Crystal  System  Method  Remark  Result
Ga vacancy near the interface of an Al2SiO5 layer on a GaN(0001) substrate  interface 1: Ga-polar GaN(0001) against Al2SiO5, site 6.1 Å into GaN with 4 N neighbours  HISS  one site in one model; the same calculation in HSE06 missed its lab check  transition level above valence band of GaN (0/-1) 1.68 eV; transition level above valence band of GaN (-1/-2) 2.29 eV; transition level above valence band of GaN (-2/-3) 2.74 eV
interstitial O near the interface of SiO2 on the polar faces of GaN  5.1 Å into the GaN from interface 2, the N face, (000-1), of GaN against SiO2, bonded to 4 Ga at charge +2, bonded to 3 Ga at charge -2  TASK  one site in one model; a metastable level in HSE06; includes a wider rearrangement of the stack; the defect moves or rebonds away from this site; the same calculation in HSE06 missed its lab check  transition level above valence band of GaN (+2/0) 1.17 eV